Simulation summary

amorphous HfO2 with 6.7 OH/nm², (cyclopentadienyl)trimethoxohafnium adsorbed on a full inhibitor layer of butanethiol (bound by BuSH + OH* → C4H9S* + H2O; 3.3 per nm²), less one molecule per cell,, 1.19 nm² cell by r2SCAN+rVV10 (remark: one patch of a glass that a learned potential made) → d_min(O_molecule–Hf_surface) 2.19 angstrom, d_min(Hf_molecule–O_surface) 2.18 angstrom, height of the precursor Hf atom above the topmost heavy atom of the undisturbed layer -0.2 angstrom, net Bader charge of the adsorbed molecule -0.01 e